Task: estimate the PBEsol result for Al5GaP5As (Pmm2) (+6.75% shear strain between [001] and [010]).
Answer: hole effective mass (harmonic mean over directions) 0.313 m_e, strain-induced change in total energy 17.32 meV per atom and stress in shear 3.955 GPa